DFT results

We ran DFT-r2SCAN on YRhPb [P4/nmm, #129] and found that its theoretical band gap is 0.0 eV.
We ran PET-OMAD-S (machine-learned potential) on Zn2SnSiN4 [I-4] and found that its volume is 12 Å³/atom.